{"compound": "Mn₇P₆O₂₄", "space_group": "P-1, no. 2", "method": "r²SCAN+U", "remark": "the magnetic order is undecided", "maximum atomic magnetic moment μ_max [Bohr magnetons]": 4.32, "magnetization [T]": 0.57, "magnetic energy difference ΔE = E_other − EFM (lowest-energy other order) [meV per magnetic atom]": -1}
{"compound": "WO₅P", "space_group": "Pna2₁, no. 33", "method": "r²SCAN+U", "maximum atomic magnetic moment μ_max [Bohr magnetons]": 0.41, "magnetization [T]": 0.12, "magnetic energy difference ΔE = E_other − EFM (lowest-energy other order) [meV per magnetic atom]": 1}
{"compound": "LaC", "space_group": "I4/mmm, no. 139", "method": "r²SCAN+rVV10", "maximum atomic magnetic moment μ_max [Bohr magnetons]": 0.65, "magnetization [T]": 0.27, "absolute DOS spin polarization at EF [%]": 56, "magnetic energy difference ΔE = E_other − EFM (lowest-energy other order) [meV per magnetic atom]": 5}
{"compound": "Fe5B6", "space_group": "Cmmm", "method": "DFT (r2SCAN)", "maximum atomic magnetic moment μ_max [Bohr magnetons]": 1.90, "magnetization [T]": 1.22, "absolute DOS spin polarization at EF [%]": 45, "magnetic energy difference ΔE = E_other − EFM (lowest-energy other order) [meV per magnetic atom]": 7}
{"compound": "Zr3Co4Ge2Si2", "space_group": "Immm", "method": "DFT (r2SCAN)", "maximum atomic magnetic moment μ_max [Bohr magnetons]": 1.07, "magnetization [T]": 0.00, "absolute DOS spin polarization at EF [%]": 0.00, "magnetic energy difference ΔE = E_other − EFM (lowest-energy other order) [meV per magnetic atom]": -21}
{"compound": "VHfO₄", "space_group": "Cmmm, no. 65", "method": "DFT (r2SCAN)", "maximum atomic magnetic moment μ_max [Bohr magnetons]": 0.82, "magnetization [T]": 0.00, "magnetic energy difference ΔE = E_other − EFM (lowest-energy other order) [meV per magnetic atom]": -1}
{"compound": "TiMn₂S₄", "space_group": "Cm, no. 8", "method": "DFT (r2SCAN)", "maximum atomic magnetic moment μ_max [Bohr magnetons]": 4.09, "magnetization [T]": 0.00, "absolute DOS spin polarization at EF [%]": 96, "magnetic energy difference ΔE = E_other − EFM (lowest-energy other order) [meV per magnetic atom]": -103}
{"compound": "Sn₂CoFe", "space_group": "P2/m, no. 10", "method": "DFT (PBEsol)", "maximum atomic magnetic moment μ_max [Bohr magnetons]": 1.83, "magnetization [T]": 0.00, "absolute DOS spin polarization at EF [%]": 0.00, "magnetic energy difference ΔE = E_other − EFM (lowest-energy other order) [meV per magnetic atom]": -21}
{"compound": "Pd₂Fe", "space_group": "I4₁/amd, no. 141", "method": "DFT (r2SCAN)", "maximum atomic magnetic moment μ_max [Bohr magnetons]": 3.42, "magnetization [T]": 1.09, "absolute DOS spin polarization at EF [%]": 61, "magnetic energy difference ΔE = E_other − EFM (lowest-energy other order) [meV per magnetic atom]": 45}
{"compound": "Co₃Fe₅", "space_group": "Im-3m, no. 229", "method": "DFT (r2SCAN)", "maximum atomic magnetic moment μ_max [Bohr magnetons]": 2.96, "magnetization [T]": 2.43, "absolute DOS spin polarization at EF [%]": 9, "magnetic energy difference ΔE = E_other − EFM (lowest-energy other order) [meV per magnetic atom]": 217}
{"compound": "Pd₄Fe₃", "space_group": "C2/m, no. 12", "method": "DFT (r2SCAN)", "maximum atomic magnetic moment μ_max [Bohr magnetons]": 3.29, "magnetization [T]": 1.26, "absolute DOS spin polarization at EF [%]": 54, "magnetic energy difference ΔE = E_other − EFM (lowest-energy other order) [meV per magnetic atom]": 19}
{"compound": "OsNiO₄", "space_group": "Cmmm, no. 65", "method": "DFT (r2SCAN)", "maximum atomic magnetic moment μ_max [Bohr magnetons]": 1.43, "magnetization [T]": 0.18, "absolute DOS spin polarization at EF [%]": 32, "magnetic energy difference ΔE = E_other − EFM (lowest-energy other order) [meV per magnetic atom]": 28}
{"compound": "AlY", "space_group": "Cmcm, no. 63", "method": "DFT (r2SCAN)", "remark": "the magnetic order is undecided", "maximum atomic magnetic moment μ_max [Bohr magnetons]": 0.15, "magnetization [T]": 0.09, "absolute DOS spin polarization at EF [%]": 21}
{"compound": "UMgF₆", "space_group": "Fm-3m, no. 225", "method": "DFT (r2SCAN)", "remark": "the magnetic order is undecided", "maximum atomic magnetic moment μ_max [Bohr magnetons]": 1.66, "magnetization [T]": 0.16, "magnetic energy difference ΔE = E_other − EFM (lowest-energy other order) [meV per magnetic atom]": 0.0}
{"compound": "Fe2CoAl", "space_group": "Immm", "method": "DFT (r2SCAN)", "maximum atomic magnetic moment μ_max [Bohr magnetons]": 2.70, "magnetization [T]": 1.58, "absolute DOS spin polarization at EF [%]": 40, "magnetic energy difference ΔE = E_other − EFM (lowest-energy other order) [meV per magnetic atom]": 97}
{"compound": "RbCs₆As", "space_group": "C2/c, no. 15", "method": "DFT (r2SCAN)", "remark": "the magnetic order is undecided", "maximum atomic magnetic moment μ_max [Bohr magnetons]": 0.04, "magnetization [T]": 0.01, "absolute DOS spin polarization at EF [%]": 15}